Formula; Symmetry; Case; Method; Remark; Result
HfZr3O8; Pmm2, #25; neutral V_O (site 1 of 6), 24-atom cell; HSE06@PBE; -; "calculated largest energy gap near the Fermi level 3.430 eV; calculated energy separation between the highest filled and lowest empty states 1.853 eV"
CaF2; -; (010) surface slab, about 8 Å thick, with H for the outermost F; DFT-PBE; -; "vertical height h between the lowest and highest atoms 6.995 angstrom; distance from a substituted site to the nearest host atom in the film 2.115 angstrom"
Li2PNO6; R32, #155; -; RPBE; doubtful: it includes the strain energy of another functional's geometry; formation energy from the elements -1.38 eV/atom
SiO2; P6322; Ag substituting for Si, 1 in 12; DFT (LDA); -; total spin moment per cell 3 Bohr magnetons
Cd4Zn3HgSe8; Cm; -; DFT-PBE; -; volume per atom 27.4 A^3/atom
Ga3AlO6; Cm, #8; neutral V_Ga (site 2 of 3), 40-atom cell; DFT-PBE; -; "mean outward relaxation of the nearest neighbours around the defect 0.053 angstrom; largest host-atom relaxation distance 0.170 angstrom"
ScNbSi2; Pmc21, #26; (010) slab, 5.2 Å film; DFT-PBE; -; D(E) averaged from about 0.2 eV below to about 0.2 eV above EF 0.969 states/eV per atom
GaAlAs2; P3m1, #156; neutral V_Al (site 2 of 3), 48-atom cell; DFT-PBEsol; doubtful: the moment doesn't fit the electron count, so bands are partly filled on this k-mesh; "total spin moment per cell 0.664 Bohr magnetons; maximum site-projected spin moment 0.100 Bohr magnetons"
Janus SnSSe; -; nanosheet, 1 layer; DFT (LDA); doubtful; VBM depth below vacuum 6.16 eV
Cd3Ag3Sn2; Pmm2, #25; -; PET-MAD-S 1.6 (machine-learned potential); doubtful: it relaxed to a cell whose proportions differ from the given one's by over 8%; volume per atom 21.0 A^3/atom
In2AlAs2Sb; P3m1, #156; (11-20) slab, 8.6 Å film; DFT-PBE; -; VBM depth below vacuum 4.91 eV
L10 CuNi; -; -; DFT-r2SCAN; doubtful; D(E) averaged from about 0.4 eV below to about 0.4 eV above EF 1.039 states/eV per atom
ScInN2; R-3m; neutral N vacancy, 28-atom cell; r2SCANh; -; "calculated largest energy gap near the Fermi level 2.054 eV; calculated energy separation between the highest filled and lowest empty states 0.000 eV"
TaWS2Se2; P-6m2, #187; Bi_Ta, 1 in 4; DFT-r2SCAN; -; D(E) averaged from about 0.4 eV below to about 0.4 eV above EF 0.262 states/eV per atom
Al3NAs2; I-4m2; -; HSE06@PBE; -; calculated smallest valence-to-conduction band gap at the same k-point 0.904 eV
CsAlO2; Fd-3m, #227; -; HSE06@PBE; -; "calculated largest energy gap near the Fermi level 5.958 eV; calculated energy separation between the highest filled and lowest empty states 5.958 eV"